elementary step O2* → 2O* on Ir(111) in the presence of 7.8 CO* per nm², supercell area of 1.03 nm² by rev-vdW-DF2 -> O-O distance in the transition state (breaking bond) 1.73 Å, magnitude of the transition state's imaginary frequency (rigid slab) 333 cm-1, net Bader charge on the adsorbate in the transition state -0.93 e, zero-point correction to the forward barrier -0.03 eV
O2* decomposition into 2 O* over O-covered, Si-terminated tetragonal WSi2(112) (12.9 O/nm² before reaction), supercell area of 1.24 nm² by rev-vdW-DF2 (remark: the surface itself rearranges; the layer rearranges into a higher form than its reference, and a lower one may exist; may include a further rebuilding of the surface) -> O-O distance in the transition state (breaking bond) 1.87 Å, magnitude of the transition state's imaginary frequency (rigid slab) 255 cm-1, net Bader charge on the adsorbate in the transition state -2.06 e, zero-point correction to the forward barrier -0.04 eV